Q: What does r²SCAN+rVV10 give for the reaction Al-O + H2 → Al-H + H-O of one molecule with one Al-O bond in glassy Zr₂Al₂O₇ (local environment of one typical 2.08 Å bond: 5 O around the attacked Al, 2 Al and 2 Zr around the departing O, with angles of 91°, 94° and 109° to the bond at the latter) (remark: a learned potential made the glass; other bonds change too; a higher saddle may lie on the way)?
A: The zero-point correction to E_TS, with the free gas and the empty glass as reference is 0.19 eV.

Task: estimate the rev-vdW-DF2 result for the reaction Ni(iPr-dad)2* → Ni(CH3CH(CH3)NCHCHNC(CH3)CH3)(iPr-dad)* + H* on Al/Ni-terminated NiAl(110) precovered with 21.9 Ni per nm² (1.64 nm² cell, iPr-dad: 1,4-diisopropyl-1,4-diazabutadiene) (remark: this method missed its lab check on clean surfaces' barriers; it binds differently on the clean surface).
Answer: difference in gas-referenced transition-state energy between the covered and clean surfaces (covered − clean) -1.60 eV

Q: What does ωB97M-V//r²SCAN+rVV10 give for the reaction Al* + 3 F* + 2 CH3COOH(g) → Al vacancy + AlF(CH3COO)2(g) + 2 HF(g) at a top Al atom (originally bonded to 3 O and 3 F) on fluorinated alpha-Al₂O₃(0001), 15.3 F/nm² (1.37 nm² slab cell) (remark: r2SCAN+rVV10 missed its lab check on which materials etch)?
A: The total reaction energy per atom removed is 4.24 eV.

Q: What does r²SCAN+rVV10 give for antipolar o-Hf₀.₅Zr₀.₅O₂ (Pbca) with 6.25% of cation sites occupied by Mg and 12.5% by Nb (no applied stress, one SQS realization with cell contents Hf₁₃Zr₁₃Nb₄Mg₂O₆₄)?
A: The average Bader charge of Nb is 2.87 e, the average Bader charge of Hf is 2.73 e, the average Bader charge of Zr is 2.69 e, the average Bader charge of Mg is 1.78 e and the average Bader charge of O is -1.33 e.

Q: What does harmonic transition-state theory on RPBE//rev-vdW-DF2 give for Si₃H₈* → SiH₃SiH₂* + SiH₃* on Si-terminated Mo₅Si₃(110) (remark: it probably has a faster way to split; only an estimate, as no saddle converged; a reactant or product has no intact minimum)?
A: The log10 of the reverse rate coefficient in s⁻¹ per surface site at 300 °C, for unit coverages of the reacting species is -3.9.

Task: estimate the r²SCAN on HSE06 geometries result for the complex formed by Cu in an interstitial position and Sn substituting for Hf in monoclinic hafnia (charge 0, spin 1/2, about C1 symmetry, nucleus: O with 3 Hf at 2.12 to 2.26 Å and 1 Sn at 2.21 Å, 2.21 Å from the atom with the most spin) (remark: this charge is never the stable one).
Answer: ¹⁷O quadrupole coupling constant -1.97 MHz and integrated spin magnetization in the atom's Voronoi volume 0.052 electrons

Q: What does HSE06-D3(BJ) give for the band of the bend of OH bonded to Si (mixed with the Si-O stretch of OH bonded to Si; motion of the slab's own bonds; the higher in wavenumber of 2 such; 2 modes per cell) at the reacting site before the step O-SiMe3* + SiCl4 → O-SiCl3* + SiMe3Cl (earlier: SiMe3(NMe2) binds at O-H and loses NMe2 as HNMe2) on alpha-cristobalite SiO₂ (101) surface carrying 4.9 × 10¹⁴ single silanols/cm² (1.6 nm² per periodic cell) (remark: such values missed their lab check in r2SCAN+rVV10)?
A: The intensity-weighted ⟨ν̃_harm⟩ is 978 cm^-1.

Task: estimate the r²SCAN+rVV10 result for the reaction Nb-O + HCl → Nb-Cl + H-O of one molecule with one Nb-O bond in glassy Nb₂O₅ (bond selected as typical, Nb–O distance 1.9 Å, first shell of 6 O for the attacked Nb and 3 Nb for the leaving O, Nb–O–Nb angles involving the bond 106°, 131°) (remark: this method missed its lab check on reaction energies; a learned potential made the glass; other bonds change too; the search is unsure in glasses with a metal; the molecule falls apart with no barrier; the attacked bond doesn't fully break; includes a lasting rearrangement of the glass).
Answer: reaction energy ΔE referenced to the isolated molecule and the bare glass, negative if favorable 0.19 eV

Task: estimate the ωB97M-V with measured sublimation enthalpies result for the reaction WOF4(g) + H2(g) + 4/3 NH3(g) → W(s) + 2/3 N2(g) + H2O(g) + 4 HF(g) (remark: this method missed its lab check).
Answer: Δ_rH(298 K) 1.99 eV

Task: estimate the ωB97M-V/C-PCM//B3LYP-D4 result for aqueous PAA/HF oxidation of the Si-H bond, with Si(SiH₃)₂F-H as a cluster model of silicon (3 additional explicit water molecules, 1 M preassociated etchant, stepwise oxidation) (remark: this method missed its lab check).
Answer: effective activation Gibbs energy at 25 °C (maximum rise above the lowest preceding minimum, reactants included) 107.9 kJ mol⁻¹ and per-bond log10 TST rate (rate in s⁻¹) for 1 M preassociated etchant at T = 25 °C -6.1

Task: estimate the DFT (r2SCAN) result for an In atom (bonded to 5 O; 4.00 Å from the defect) at an O vacancy holding two H (charge +2; as one H on metal and a hydroxyl; the missing O was bonded to 3 In and 1 Ga; nearest metals In at 2.1 Å, Ga at 2.2 Å, In at 2.2 Å, In at 2.5 Å and In at 3.4 Å) in non-crystalline In-Ga oxide of metal composition In:Ga = 3:1 (remark: not checked against measurements; a learned potential made the glass; without the cell's charged background, about 0.2 eV higher per unit of positive charge; with the core hole its sign may differ).
Answer: initial-state chemical shift of the In 1s binding energy from its mean in the defect-free film 0.32 eV and initial-state indium 1s core-electron binding energy minus that of the same atom without the defect 0.14 eV

Q: What does r²SCAN+rVV10 give for a parallel bilayer of CdI2-type ZnBr2 on ZrSe2 in AbC BcA stacking (sites lettered from the bottom, anions in capitals, strained to a common lattice) (remark: not checked against measurements)?
A: The stacking energy relative to AbC AbC is 9.81 meV per unit cell, the vertical distance between the nearest atomic planes of adjacent layers is 3.264 Å, the potential step (top vacuum minus bottom vacuum) is 55.7 mV, the rigid-layer LBM frequency is 29.4 cm^-1 and the interlayer charge transfer (electrons moved from the lower to the upper layer) is -1.45 ×10¹² cm⁻².

Q: What does r²SCAN-D4//ωB97X-D3(BJ) give for the gas-phase dissociative ionization e⁻ + La(NH2)(OEt)2 → La(NH2)(OEt)⁺ + OEt + 2 e⁻ (remark: not checked against measurements; a structure keeps a stray imaginary mode)?
A: The 0 K thermochemical limit for the reaction is 9.15 eV.

Task: estimate the r²SCAN molecular dynamics result for one impact of a neutral 50 eV Ar atom on Si(111) carrying a monolayer of CH₃, one on every top Si (normal incidence, aimed 0.1 Å from the highest Si atom, on a line passing 0.96 Å from H 2.3 Å above the top and 0.99 Å from H 2.3 Å above the top, slab at 0 K, depth measured below the host's highest atom, negative above it) (remark: one trajectory, not a mean).
Answer: kinetic energy of the projectile at t = 0.8 fs 50.01 eV, kinetic energy of the projectile at t = 5 fs 49.75 eV, kinetic energy of the projectile at t = 9.2 fs 47.28 eV, kinetic energy of the projectile at t = 13.7 fs 35.61 eV, kinetic energy of the projectile at t = 14.7 fs 32.10 eV and kinetic energy of the projectile at t = 19.7 fs 18.74 eV

Q: What does ωB97M-V/SMD//B3LYP-D4 give for the third saddle point along the reaction path for Al–P bond rupture by HF in water-solvated AlCl₂(H₂O)-PH₂ (cluster model for AlP) (3 further explicit waters, etchant at 1 mol/L, a path on which the metal first binds the new group; at this point: Al-P breaks)?
A: The Al(central)–P(leaving) Wiberg index is 0.25, the IAO partial charge of the central Al is 1.18 e and the IAO charge on the leaving P is 0.15 e.

Task: estimate the r²SCAN-D4//ωB97X-D3(BJ) result for the gas-phase ion-pair formation e⁻ + SbCl2(OSiMe3) → SbCl2⁻ + OSiMe3⁺ (rearranged) + e⁻ (remark: not checked against measurements; a ground state's spin is unsure).
Answer: 0 K thermochemical limit for the reaction 8.09 eV

Task: estimate the r²SCAN+rVV10 result for a Mo atom (bonded to 2 O and 2 Cl, and to 2 O of the surface) of intact adsorbed MoO2Cl2 on amorphous Ta₂O₅ surface at a coverage of 4.7 OH per nm² (adsorbate coverage of 0.79 per nm²) (remark: one small patch, and a learned potential made the glass; the surface is metastable, as it has a lower form).
Answer: minimum Mo–O bond length 1.66 Å, maximum Mo–O bond length 1.77 Å, minimum Mo–Cl bond length 2.36 Å, maximum Mo–Cl bond length 2.42 Å, distance from Mo to the nearest surface O atom 2.05 Å and longest Mo–O(surf) bond length 2.39 Å

Task: estimate the optB88-vdW//rev-vdW-DF2 result for WOCl₄ on Si-terminated tetragonal WSi₂(112) in the presence of preadsorbed oxygen (12.1 × 10¹⁴ atoms/cm²) (slab cell with a surface area of 1.24 nm²) (remark: may include a further rebuilding of the surface; a rough estimate, and no saddle).
Answer: energy barrier for the molecule to penetrate the adlayer, relative to the gas phase 1.55 eV

Q: What does transition-state theory with Eckart tunneling on PW6B95-D3(BJ)//ωB97X-D3(BJ) give for the gas-phase reaction Ru(C2H5)Cp(CO)2 + GeH₄ → RuHCp(CO)2 + GeH₃CH₂CH₃ (remark: not checked against measurements; part of the path wasn't followed, so the barrier may be higher)?
A: The log10 rate constant (cm3 molecule-1 s-1, 100 °C, high-P limit) is -40.1, the log10 rate constant (cm3 molecule-1 s-1, 200 °C, high-P limit) is -34.4, the log10 rate constant (cm3 molecule-1 s-1, 300 °C, high-P limit) is -30.7 and the log10 rate constant (cm3 molecule-1 s-1, 400 °C, high-P limit) is -28.0.

Task: estimate the r²SCAN ΔSCF on r²SCAN+rVV10 geometries result for a Hf atom (bonded to 4 N) of intact adsorbed Hf(NEtMe)4 on clean Mo(110) surface (adsorbate coverage of 0.65 per nm²) (remark: its lab check passed, but had no case like this; its calibration, in a metal, may not carry over; less sure for a transition metal in a compound).
Answer: Hf 4f7/2 BE (vs. E_F, one-point calibration to experiment) 15.33 eV

Task: estimate the DFT (r2SCAN) result for an N vacancy near the pseudomorphic Al₀.₅Ga₀.₅N/GaN(0001) interface (3.5 Å into the Al0.5Ga0.5N from interface 1, the Ga face, (0001), of GaN against Al0.5Ga0.5N, at a site bonded to 2 Al + 2 Ga, Fermi level at the VBM of GaN, against N2 molecules) (remark: one site in one model; not checked against measurements).
Answer: ΔE_f, charge state +3 2.38 eV, ΔE_f, charge state +2 2.52 eV, ΔE_f, charge state +1 2.54 eV, ΔE_f, charge state 0 5.20 eV and ΔE_f, charge state -1 8.24 eV

Task: estimate the hybrid DFT (HSE06) result for the complex formed by a N self-interstitial and B substituting for Al in wurtzite aluminum nitride (charge +1, spin 1, about Cs symmetry, nucleus: N with 1 N at 1.27 Å and 2 Al at 1.89 Å, part of the defect, 1.27 Å from the atom with the most spin) (remark: the ground state is unsure).
Answer: isotropic ¹⁴N hfcc 9.27 MHz, dipolar hyperfine coupling T of ¹⁴N (A∥ = A_iso + 2T) 11.8 MHz, C_Q(¹⁴N) -1.90 MHz, η_Q 0.44, integrated spin magnetization in the atom's Voronoi volume 0.745 electrons and spin-up minus spin-down s occupation in the atom's PAW sphere 0.016 electrons

Q: What does HISS give for the complex formed by Zn substituting for Ga and Li substituting for Ga in wurtzite gallium(III) nitride (total magnetization (μB): 2 for q = +1, 1 for q = 0) (remark: such values missed their lab check)?
A: The full width at half maximum of the emission band at 0 K for electron capture at charge +1 is 0.54 eV.

Task: estimate the r²SCAN ΔSCF on r²SCAN+rVV10 geometries result for a surface Al atom (bonded to 9 Al, and to C of the adsorbate; level with the adsorbate-free surface's top heavy atom) beside the adsorbed product of the step Ni(CO)4 → Ni(CO)3* + CO* on clean Al(111) surface (adsorbate coverage of 0.91 per nm²) (remark: its lab check passed, but had no case like this; the product may have lower forms).
Answer: Al 2p3/2 BE (vs. E_F, one-point calibration to experiment) 72.88 eV, Al 2p3/2 chemical shift referenced to the substrate's own Al 2p3/2 line 0.23 eV, Al 2p3/2 CLS in the initial-state approximation, relative to the substrate peak 0.12 eV and final-state contribution to the Al 2p3/2 core-level shift relative to the substrate peak 0.11 eV